Within an optimally tuned hybrid (PBE-based), Ag1 Cd2 Ga1 S2 Se2 (Cm) is found to have a tuned percentage of short-range HF exchange of 33.4 % and a quadratic spread of the Wannier function used to tune the functional of 2.84 Å².